Calculated properties

| crystal | symmetry | case | theory | result |
|---|---|---|---|---|
| K2VO2F3 | Pnma | (100) surface, ending in half a plane of F over KF | r²SCAN | outer atoms move out from slab middle (F) -0.06 Å |
| Bi6Cr2O15 | Ccc2 | (110) surface, ending in O over Cr, O, O, O, Bi, O and Bi | r²SCAN | outer atoms move out from slab middle (O) -0.31 Å |
| cubic PuSn3 (110) surface | Pm-3m | outermost layer a half layer of Sn, subsurface PuSn | r²SCAN | outer atoms move out from slab middle (Sn) -0.12 Å |
| hexagonal Zr5Pb3O (10-10) surface | P63/mcm | outermost layer Pb, subsurface Zr | r²SCAN | outer atoms move out from slab middle (Pb) 0.13 Å |
| monoclinic Cs3SmP2S8 (100) surface | P21/c | outermost layer Cs, subsurface S | r2SCAN+rVV10 | outer atoms move out from slab middle (Cs) -0.28 Å |
| SrMg2N2 | P-3m1 | (10-11) surface, ending in Mg over N | r²SCAN | outer atoms move out from slab middle (Mg) -0.21 Å |
| RhF3 | R-3c | (10-11) surface, ending in half a plane of Rh over F | r²SCAN | outer atoms move out from slab middle (Rh) -0.35 Å |
| A15 V3Sb (211) surface | - | outermost layer V, subsurface VSb | r²SCAN | outer atoms move out from slab middle (V) -0.33 Å |
| Sr2MnTiO6 | Fm-3m | (110) surface, ending in half a plane of O over Sr2MnTiO2 | r2SCAN+U | outer atoms move out from slab middle (O) -0.27 Å |
| Ba2ZnBi2 | Ibam | (010) surface, ending in Ba over Bi | r2SCAN+rVV10 | outer atoms move out from slab middle (Ba) -0.06 Å |
| orthorhombic ErCd3 (110) surface | Cmcm | outermost layer Cd, subsurface Cd and Cd | r²SCAN | outer atoms move out from slab middle (Cd) -0.18 Å |
| monoclinic Y5BiTe5 (010) surface | C2/m | outermost layer Y5BiTe5, subsurface Y5BiTe5 | r2SCAN+rVV10 | outer atoms move out from slab middle (Y) -0.22 Å; outer atoms move out from slab middle (Bi) 0.30 Å |